We ran PW6B95-D3(BJ) on a saddle from the learned potential OrbMol-v2 on the gas-phase oxidative addition Cu(hfac) + H2 → CuH2(hfac) (hfac: hexafluoroacetylacetonate) (remark: not checked against measurements; DFT didn't confirm this saddle) and found that its transition-state electronic energy relative to the separated reactants (triplet path, step 2 of 2) is 297.4 kJ/mol.

We ran ωB97M-V on a saddle from the learned potential OrbMol-v2 on the homogeneous gas reaction in which HfF4 and Al(C2H5)3 swap ligands to yield Hf(C2H5)F3 and Al(C2H5)2F (remark: not checked against measurements; DFT didn't confirm this saddle) and found that its electronic energy of the transition state for step 1 of 2 on the singlet pathway relative to the separated reactants is -97.3 kJ mol⁻¹.

When the gas-phase silylation Pt(MeCp)(CH3)3 + SiH2Cl2 → Pt(SiHCl2)(MeCp)(CH3)2 + CH4 is calculated with r²SCAN-D4 on a saddle from the learned potential OrbMol-v2 (remark: not checked against measurements; DFT didn't confirm this saddle), the electronic energy of the transition state for step 1 of 2 on the singlet pathway relative to the separated reactants is 99.3 kJ mol⁻¹.

We ran PBE0-D3(BJ) on a saddle from the learned potential OrbMol-v2 on the gas-phase reaction RuO4 + Si(NH2)(OSiH3)3 → RuO3(OSi(OSiH3)3)(NH2) (second reactant: a molecular model of an amino group on oxide; surface modeled: silicon oxynitride) (remark: not checked against measurements; DFT didn't confirm this saddle) and found that its electronic energy of the transition state for step 1 of 2 on the singlet pathway relative to the separated reactants is 14.6 kJ mol⁻¹.

When the homogeneous gas reaction in which PtCl2(CO)2 and Si2H6 swap ligands to yield PtHCl(CO)2 and SiH3SiH2Cl is calculated with r²SCAN-D4 on a saddle from the learned potential OrbMol-v2 (remark: not checked against measurements; DFT didn't confirm this saddle), the E_el(TS) − ΣE_el(isolated reactants) for the singlet path is 100.1 kJ mol⁻¹.

We ran ωB97M-V on a saddle from the learned potential OrbMol-v2 on the homogeneous gas reaction in which Ir(CH2CHCH2)(CO)3 and Si2H6 swap ligands to yield IrH(CO)3 and CH2CHCH2SiH2SiH3 (remark: not checked against measurements; DFT didn't confirm this saddle) and found that its electronic energy of the transition state for step 1 of 2 on the singlet pathway relative to the separated reactants is 31.2 kJ mol⁻¹.

We ran PW6B95-D3(BJ) on a saddle from the learned potential OrbMol-v2 on the gas-phase insertion Al(CH3)2Cl + SiF2 → Al(SiClF2)(CH3)2 (remark: not checked against measurements; DFT didn't confirm this saddle) and found that its electronic energy of the transition state for step 2 of 2 on the singlet pathway relative to the separated reactants is -65.0 kJ mol⁻¹.

We ran PW6B95-D3(BJ) on a saddle from the learned potential OrbMol-v2 on the homogeneous gas-phase protolytic reaction between IrF6 and HCl producing IrClF5 and HF (remark: not checked against measurements; DFT didn't confirm this saddle; strong spin-orbit coupling is left out) and found that its transition-state electronic energy relative to the separated reactants (quartet path, step 1 of 2) is 20.4 kJ/mol.

We ran PW6B95-D3(BJ) on a saddle from the learned potential OrbMol-v2 on the gas-phase abstraction Pt(MeCp)(CH3)3 + Cl → Pt(MeCp)(CH2)(CH3)2 + HCl (remark: not checked against measurements; DFT didn't confirm this saddle) and found that its electronic energy of the doublet transition state relative to the separated reactants is -49.3 kJ mol⁻¹.

We ran ωB97M-V on a saddle from the learned potential OrbMol-v2 on the gas-phase oxygen atom transfer reaction RuOF4 + CO → RuF4 + CO2 (remark: not checked against measurements; DFT didn't confirm this saddle) and found that its E_el(TS) − ΣE_el(isolated reactants) for the singlet path is 128.4 kJ mol⁻¹ and its transition-state electronic energy relative to the separated reactants (quintet path) is 174.5 kJ/mol.

We ran ωB97M-V on a saddle from the learned potential OrbMol-v2 on the gas-phase silylation reaction Ir(CH2CHCH2)(CO)3 + Si2H6 → Ir(SiH3)(CO)3 + SiH3CH2CHCH2 (remark: not checked against measurements; DFT didn't confirm this saddle) and found that its electronic energy of the transition state for step 1 of 2 on the singlet pathway relative to the separated reactants is 71.3 kJ mol⁻¹.

We ran PBE0-D3(BJ) on a saddle from the learned potential OrbMol-v2 on the homogeneous gas reaction in which RuOF4 and BH3 swap ligands to yield RuH(O)F3 and BH2F (remark: not checked against measurements; DFT didn't confirm this saddle) and found that its E_el(TS) − ΣE_el(isolated reactants) for the singlet path is -19.9 kJ mol⁻¹.